Calculated properties

β-Si₃N₄(101̄0) with 4.5 NH₂/nm² and 4.5 NH/nm², band of the rock of CH3 bonded to N (the highest in wavenumber of 3 such; 3 modes per cell) at the reacting site after the step N-H* + Hf(NMe2)4 → N-Hf(NMe2)3* + HNMe2, 1.3 nm² cell | rev-vdW-DF2 (remark: not checked against measurements; the product may have lower forms) | integrated IR absorption intensity per cell, polarised along the surface normal 23 km/mol
the gas-phase dissociative electron attachment e⁻ + CrO2(OH)(OtBu) → CrO2(OH) + OtBu⁻ | B2GP-PLYP-D3(BJ)//ωB97X-D3(BJ) (remark: not checked against measurements; the double hybrid and the other functionals disagree; spin-contaminated) | Eth (thermochemical, 0 K) 4.31 eV
a-GaZnO (Ga:Zn = 2:1), Ga atom (neighbours O at 1.83, 1.87 and 1.91 Å; H at 1.65 Å; nearest metal Zn at 2.89 Å; 1.65 Å from the defect) at an O vacancy holding one H (charge -1; as H on metal; the missing O was bonded to 2 Ga and 1 Zn; nearest metals Ga at 1.4 Å, Zn at 1.8 Å, Ga at 2.2 Å, Ga at 3.1 Å and Ga at 3.2 Å) | LAK ΔSCF on r2SCAN geometries (remark: not checked against measurements; a learned potential made the glass; metals trap two of the electrons; without the cell's charged background, about 0.2 eV higher per unit of positive charge) | Ga 2p XPS binding energy shift vs. the mean over Ga atoms in the defect-free film 0.50 eV
amorphous In-Ga-Zn oxide (In:Ga:Zn = 1:3:6), O atom (bonded to 1 In and 2 Zn; 2.88 Å from the defect) at an O vacancy holding two H (charge +2; as one H on metal and a hydroxyl; the missing O was bonded to 4 Zn; nearest metals Zn at 1.8 Å, Zn at 2.1 Å, Zn at 2.7 Å, Zn at 2.9 Å and Ga at 3.5 Å) | LAK on r2SCAN geometries (remark: such values missed their lab check; a learned potential made the glass) | ¹⁷O quadrupolar coupling constant C_Q 4.29 MHz
layer of atomically adsorbed Si on θ-CuAl₂(101) terminated by both Al and Cu, 1.41 nm² cell | r2SCAN+rVV10//rev-vdW-DF2 (remark: not checked against measurements) | E_f per adsorbate at 0.7 nm⁻² (average, referenced to SiH₄(g) and H₂(g)) -0.05 eV | E_f per adsorbate at 4.3 nm⁻² (average, referenced to SiH₄(g) and H₂(g)) -0.40 eV
single Sn adatom on clean GaN(101̄0) | HSE06//r2SCAN+rVV10 (remark: the same calculation in r2SCAN+rVV10 missed its lab check on barriers; the program warned about an electronic state; assumes that the spin changes freely along the path) | adatom migration barrier for hopping in the second most favorable direction 1.576 eV
amorphous Ga-Zn oxide (Ga:Zn = 1:1), Ga atom (bonded to 4 O; 2.41 Å from the defect) at interstitial H (charge +1; as a hydroxyl; nearest metals Ga at 2.4 Å, Zn at 2.4 Å, Ga at 3.0 Å, Zn at 3.1 Å and Zn at 3.5 Å) | r²SCAN (remark: such values missed their lab check; a learned potential made the glass; the sign means little, as η is near 1) | C_Q(⁷¹Ga) 16.4 MHz | quadrupole asymmetry parameter η 0.91
HCl on Al-terminated Ni₂Al₃(101̄1) | rev-vdW-DF2 (remark: some starts fell apart, so it may be short-lived) | intra-adsorbate Cl–H bond length 1.34 Å
bis(cyclopentadienyl)ruthenium(II) adsorbed on a bare ZrN(100) slab, coverage 0.73 per nm², intact | r2SCAN+rVV10 (remark: partly dissociated, with a bond stretched by over 18%) | net Bader charge of the adsorbate -1.65 e | work function change upon adsorption 0.72 eV
a-InZnO (In:Zn = 2:1), O atom (bonded to 3 In and 1 Zn; 3.57 Å from the defect) (the lower in shift of 2 such) at an O vacancy (charge +2; the missing O was bonded to 3 In; nearest metals In at 2.0 Å, In at 2.5 Å, In at 3.4 Å, In at 3.5 Å and In at 3.7 Å) | r²SCAN (remark: not checked against measurements; a learned potential made the glass; without the cell's charged background, about 0.2 eV higher per unit of positive charge; with the core hole its sign may differ) | O 1s BE shift (initial state only) vs. mean O BE of the defect-free film -0.02 eV | initial-state O 1s core-level shift (CLS) from the same atom's binding energy in the pristine structure 0.24 eV
C11b WSi₂ with Sn substituted on W sites at the (112)[11̄0] symmetric tilt grain boundary, substituting on the most open W site, one solute atom per 0.82 nm² | r²SCAN (remark: not checked against measurements) | bulk-to-segregation-site energy difference for the solute, substitutional in bulk WSi₂ as reference (negative = exothermic segregation) -2.56 eV
α-cristobalite SiO₂(101) surface with 4.9 single silanol groups per nm², band of the Hf-O stretch of OH bonded to Hf (one mode per cell) at the reacting site before the step Hf-O-H* + Ti(OMe)4 → Hf-O-Ti(OMe)3* + MeOH (earlier: HfCl4 binds at O-H and loses Cl as HCl, then H2O replaces the grafted group's Cl with OH, releasing HCl (three times)), 1.6 nm² cell | rev-vdW-DF2 | mean length of the bonds involved in the stretch 1.925 Å
1T-PtSe₂-monolayer-supported Bi3 cluster, lowest heaped or upright form | r2SCAN+rVV10 | minimum Bi-Bi interatomic distance in the cluster 2.84 Å | d_min to surface Se 2.71 Å | overall charge state of the cluster from Bader charge analysis 0.47 e | cluster net spin magnetic moment from Hirshfeld analysis 0.4 Bohr magnetons | adhesion energy of the cluster to the support, without cluster relaxation energy (positive = attractive) 1.19 eV
hydroxylated monoclinic HfO2(001), with 7.6 bridging OH per nm², adsorbed product of the step O-H* + (O)2Hf(NEtMe)2* → (O)3Hf(NEtMe)* + HNEtMe (earlier: Hf(NEtMe)4 binds at O-H and loses NEtMe as HNEtMe, then the grafted group loses NEtMe as HNEtMe to another O-H), coverage 0.95 per nm² | r2SCAN on r2SCAN+rVV10 geometries (remark: the product may have lower forms) | ΔVL on adsorption with respect to the adsorbate-free substrate -0.55 eV
the reaction Co(acac)3* → Co(CH3C(O)CHC(CH2)O)(acac)2* + H* on Co(0001), acac: acetylacetonate | rev-vdW-DF2 (remark: close to its periodic image, so may depend on the cell's size; the barrier may be far too high, as the path may not begin at the reactant's lowest pose; it probably has a faster way to split) | length of the breaking C-H bond in the transition state 1.46 Å | magnitude of the imaginary frequency at the transition state in the rigid-slab approximation 830 cm-1 | Bader charge on the adsorbate in the transition state (net) -1.86 e | E_ZPE(TS) − E_ZPE(IS) -0.11 eV
zirconium boride (ZrB₂) (space group #191), vacancy-mediated migration of Os, on Zr's site, paired with a vacancy of Zr | PBEsol on r2SCAN geometries (remark: not checked against measurements; activation energies built on it missed their lab check) | in-plane migration barrier, (001) plane 5.45 eV | Em (3D), upper bound 8.00 eV | maximum saddle-point energy of the dopant-moving jumps, with the lowest dopant–vacancy pair as zero 4.84 eV
the gas-phase protolysis Al(CH3)2Cl + HBr → Al(CH3)2Br + HCl | PBE0-D3(BJ)//ωB97X-D3(BJ) (remark: the same calculation in ωB97M-V missed its lab check on activation energies; the saddle lies below the separated products) | H(TS) − H(separated reactants) at 298 K on the singlet (S = 0) surface -28.5 kJ mol⁻¹
hydrogen interstitial (H_i) in a-In-Ga-Sn-O with In:Ga:Sn = 4:1:1, 155-atom sample no. 4, Fermi level at the conduction band minimum, against ½H2 | DD-PBE0 (remark: a learned potential made the glass; not checked against measurements) | defect formation energy at the lowest-energy site, q = +1 -1.33 eV | defect formation energy at the lowest-energy site (q = -1, only the hydride counted for q = -1) 0.64 eV
cubic diamond (carbon), (V_{C} + O_{C}) complex, net spin 0 μB at charge +2 and 1 μB at charge +1 | r²SCAN (remark: may be a broken-symmetry spin state; one charge would lose its carrier to a band; such energies were too low in their lab check) | Eem for electron capture at q = +2 (vertical, if radiative) 4.29 eV | vertical optical ionization energy, hole to the valence band, initial charge state +2 0.07 eV
reaction Si₃H₈* → SiH₃SiHSiH₃* + H* on Si-terminated Mo₃Si(110) precovered with 3.0 CO per nm², 1.35 nm² cell | rev-vdW-DF2 (remark: this method missed its lab check on clean surfaces' barriers) | ETS relative to the gas-phase reactant -1.69 eV | transition-state energy relative to that on the clean surface, both referenced to the gas phase 0.04 eV
m-zirconium(IV) oxide, Cᵢ center, net spin 1 μB at charge +3 and 0 μB at charge +2, in a metastable form at charge +2 | HISS (remark: one charge is never the lowest (negative U); such barriers missed their lab check, and real ones can be far lower) | electron capture barrier Eb (classical, CCD, initial charge state q = +3) 0.22 eV | Eb (Marcus), electron capture, q = +3 0.13 eV
(011̄2) InF₃, ligand transfer F* + BCl3 → Cl* + BFCl2, which hands Cl to a top In atom (originally bonded to 6 F; already with 2 Cl in place of as many F), 1.17 nm² cell | RPBE//r2SCAN+rVV10 (remark: not checked against measurements) | ΔE_ads before reaction (negative if bound) -0.39 eV
ordered Sc₀.₁₂₅Al₀.₈₇₅N (space group #8), Pt_{Sc} center, an ordered alloy | DD-RSH-CAM (remark: spin-orbit coupling matters here, and is left out; less sure for a partly filled d or f shell) | double donor level (2+/+) above Ev 1.36 eV | double donor level (2+/+) below Ec 4.64 eV | donor level (+/0) above Ev 2.18 eV | donor level (+/0) below Ec 3.83 eV | acceptor level (0/-) above Ev 3.57 eV | acceptor level (0/-) below Ec 2.44 eV
reaction of HF with TaO(OH)₂–OTaO(OH)₂ (model compound for Ta₂O₅) that cleaves the Ta–O linkage in aqueous solution, no further explicit waters, etchant at 1 mol/L, a path on which the metal first binds the new group | ωB97M-V/C-PCM//B3LYP-D4 (remark: this method missed its lab check; includes the metal's uptake of water; the metal may hold too few waters; forms with a further bridge, which can be much lower, were left out) | G(reactant complex) − G(separated reactants) at 25 °C -5.7 kJ mol⁻¹ | first transition-state free energy with respect to infinitely separated reactants (tantalum–fluorine bond formation and hydrogen transfer, 25 °C) -5.9 kJ mol⁻¹ | intermediate free energy referenced to the free reactants (bond not yet broken, entering group other than water bonded to the metal, 25 °C) -78.8 kJ mol⁻¹ | G(TS2) − G(separated reactants) for the Ta–O bond-breaking step at 25 °C 8.3 kJ mol⁻¹ | product-complex free energy at 25 °C, referenced to the free reactants -12.1 kJ mol⁻¹